Calculated properties

hybrid DFT (HSE06) gives a regular Zn atom (as a self-trapping site) near the interface of amorphous HfO2 on amorphous InGaZn4O7 (6.8 Å into the amorphous InGaZn4O7 from interface 1, at a site bonded to 4 O, Fermi level at the VBM of amorphous InGaZn4O7) (remark: one site in one model; not checked against measurements) an energy to form charge state 0 from the neutral as-built site of 0.00 eV.
HISS predicts that a regular Si atom (as a self-trapping site) near the interface of La-doped HfO2/SiO2 on Si(001) (0.6 Å into the amorphous HfO2 from interface 2, the first interface of SiO2 with HfO2, at a site bonded to 4 O, Fermi level at the VBM of Si) (remark: one site in one model; not checked against measurements) has an energy to form charge state 0 from the neutral as-built site of 0.00 eV.